First-principles data

formula  space group  case  method  remark  result  lab value
Sc5Si2Bi  Fmmm  point defect Sb_Si, sublattice concentration 1/8  r2SCAN  -  energy of substitution -0.1 eV  -
UNI  -  two-dimensional structure  r2SCAN  -  maximum local spin moment 1.627 Bohr magnetons  -
TiMn7In  Imm2  -  vdW-DF-cx  doubtful  DOS near E_F (about ±0.4 eV) 1.088 states/eV per atom; spin polarization near the Fermi level 9.21 %; maximum local spin moment 2.761 Bohr magnetons  -
Ir2AuZn4  Cmmm  neutral point defect V_Au, 28-atom supercell, referenced to the pure elements  HSE06  doubtful: it includes the strain energy of another functional's geometry  formation energy E_f 0.4 eV  -
InAs  P42/mnm  -  r2SCAN  -  E_f -0.3 eV atom⁻¹  InAs (F-43m): formation enthalpy = -58.6 kJ/mol, or -0.304 eV/atom (298 K)
Cs2GeSe4  P-1  -  DD-RSH-CAM  -  calculated widest gap in the density of states around E_F 3.541 eV; calculated gap between the highest occupied and lowest unoccupied levels 3.541 eV  -
Mg3Au2Ag2  R-3m  (0001) face, 6.7 Å slab  r2SCAN+SOC  doubtful  vacuum work function 3.8 eV  -
Ag5Cu2  C2/m  (100) face, 4.7 Å slab  LDA  -  vacuum work function 4.6 eV  -
TaNb3Ru2  Amm2  -  HSE06  -  E_f -0.4 eV atom⁻¹  -
orthorhombic MnAl6  -  point defect Li_Al (site 1 of 3), sublattice concentration 1/24  HSE06  -  energy of substitution 0.6 eV  -
wolframite-type nickel(II) molybdate  P2/c  point defect Hf_Ni, sublattice concentration 1/4  TM  not the ground state  net spin magnetization integrated over the cell 4 Bohr magnetons; maximum local spin moment 1.456 Bohr magnetons  -
Fe2AlSi  P4/mmm  point defect Co_Fe, sublattice concentration 1/16  r2SCAN+rVV10  doubtful: it includes the strain energy of another functional's geometry  energy of substitution -0.8 eV  -